Calculated properties

Compound  Space group  System  Theory  Net magnetic moment [μB/atom]
Co2LaAsN  #63  (100) facet, 7.5 Å thick film  WC  0.13
ReSrF6  #225  (110) facet, 9.2 Å thick film  LDA  0.36
WMnGa2O8  #65  (100) facet, 9.5 Å thick film  EV93  0.28
AlCo2Ir  #123  (110) facet, 3.7 Å thick film  r2SCAN  1.15
Mn5FeCo6  Cmmm  (010) surface, 11.9 Å film  r²SCAN+rVV10  2.38
PbFCl-type NdSeF  -  (100) facet, 4.0 Å thick film  HSE06  1.00
RbMgMnCl6  C2  (100) surface, 6.5 Å film  PBEsol  0.44
InAuCo  #156  (11-20) facet, 4.4 Å thick film  PBEsol  0.52